Computed values

When tungsten phosphide (WP) (P-6m2) is calculated with r2SCAN, the density of states within about 0.2 eV of the Fermi level is 0.360 states/eV per atom, the mean Fermi velocity is 7.053 10⁵ m/s, the Drude plasma energy (mean over directions) is 6.000 eV, the Drude plasma energy (in the basal plane) is 5.619 eV, the Drude plasma energy (along c) is 6.698 eV and the resistivity times mean free path, ρλ (mean over directions) is 10.60 10⁻¹⁶ Ω m². When vacancy-ordered double perovskite rubidium hafnium chloride (Fm-3m) is calculated with PET-OMat-S+D3(BJ) (machine-learned potential), the shear modulus (Hill average) is 6.18 GPa, the Young's modulus (Hill average) is 16.09 GPa, the elastic constant C11 is 19.15 GPa, the elastic constant C12 is 10.72 GPa, the elastic constant C44 is 7.99 GPa and the Poisson's ratio (Hill average) is 0.302. We ran PBEsol on KYSi2O6 (P4/mmm) (at 4 GPa) and found that its lattice constant a is 3.596 Å, its lattice constant c is 7.139 Å, its density is 5.040 g/cm³, its mean distance to the nearest neighbour is 1.924 Å and its mean distance from the K site to its 12 nearest neighbours is 2.606 Å. When the indium aluminum arsenide In2AlAs3 (I-4m2) is calculated with MACE-MPA-0 (machine-learned potential), the volume is 27.4 Å³ per atom. We ran PBE+U on the barium nickel gallium oxide Ba3NiGaO6 (R-3c) and found that its volume is 15.1 Å³ per atom. When Al3PAs2 (P3m1) is calculated with PET-OMAD-S (machine-learned potential), the shear modulus (Hill average) is 37.44 GPa, the Young's modulus (Hill average) is 95.76 GPa, the elastic constant C11 is 130.1 GPa, the elastic constant C12 is 47.68 GPa, the elastic constant C13 is 38.91 GPa and the elastic constant C33 is 138.3 GPa. In the lab, unstrained Ga2O3 (C2/m) shows a band gap of 4.8 eV (approximate). When β-gallium(III) oxide (+1% biaxial strain in the (100) plane) is calculated with PBEsol, the computed band gap is 2.15 eV. When SnGe2Te3 (P4/mmm) (at 8 GPa) is calculated with PBEsol, the volume is 24.5 Å³ per atom. We ran PBEsol on the gallium aluminum antimonide GaAl2Sb3 (Imm2) (+2.25% uniaxial strain along [010]) and found that its volume is 29.4 Å³ per atom. When the copper antimonide Cu3Sb2 (Pn-3m) is calculated with PBE, the computed band gap is 0.00 eV. When CoZn (P-6m2) (+2.25% biaxial strain in the (0001) plane, other dimensions held) is calculated with WC, the net magnetic moment is 0.64 μB per atom. When Li2Ni2CS (P4mm) is calculated with MACE-MPA-0 (machine-learned potential), the elastic constant C44 is 8.48 GPa and the Poisson's ratio (Hill average) is 0.326. We ran PBE on NbP (F-43m) and found that its density of states within about 0.2 eV of the Fermi level is 1.095 states/eV per atom, its mean Fermi velocity is 2.841 10⁵ m/s and its energy relative to the I41md structure is 956.7 meV/atom. We ran WC+SOC on the titanium tantalum nitride TiTaN (Cmmm) and found that its computed band gap is 0.00 eV. We ran SevenNet-l3i5 (machine-learned potential) on the cadmium indium aluminum oxide CdInAlO4 (R3m) and found that its bulk modulus is 151 GPa. We ran r2SCAN on Ti4CN3 (Cmmm) (-1% biaxial strain in the (001) plane) and found that its volume is 9.5 Å³ per atom. We ran r²SCAN+D3(BJ) on Bi2Sb4SeTe8 (Cm) (+4.5% biaxial strain in the (100) plane) and found that its lattice constant a is 21.88 Å, its lattice constant b is 4.485 Å, its lattice constant c is 11.94 Å, its density is 6.494 g/cm³, its mean distance to the nearest neighbour is 2.998 Å and its shortest distance from Sb to its first shell of neighbours is 2.718 Å. When the Fe-Co-Ni compound Fe2CoNi (P4/mmm) (+0.5% biaxial strain in the (001) plane) is calculated with PET-OMat-S (machine-learned potential), the volume is 10.4 Å³ per atom. We ran PBEsol on Zn3CdS2Se2 (Cmm2) (+2.4% biaxial strain in the (100) plane) and found that its hole mass (harmonic mean over directions) is 0.263 m_e, its energy relative to the unstrained cell is 8.814 meV/atom and its mean in-plane stress, positive in tension is 2.770 GPa. We ran LDA on the sodium zinc telluride Na2Zn3Te4 (P-43m) and found that its hole mass (harmonic mean over directions) is 0.237 m_e. When a 2D sheet of zirconium tin selenide ZrSnSe4 (+1.2% uniaxial strain in its plane, at right angles to a shortest lattice vector) is calculated with LDA, the work function is 5.96 eV. We ran PBE on Co2Pt2PdNi (C2/m) (-1% biaxial strain in the (001) plane) and found that its volume is 13.2 Å³ per atom. We ran optB88-vdW on the nickel cobalt boride NiCo2B (Pnma) (+0.75% biaxial strain in the (001) plane) and found that its density of states within about 0.4 eV of the Fermi level is 1.046 states/eV per atom, its spin polarisation near the Fermi level is -49.69 % and its largest spin moment on one atom is 1.080 μB. When the Au-Ag-In-Sn compound Au3Ag2In2Sn2 (Imm2) is calculated with PBE, the formation energy is -0.12 eV per atom.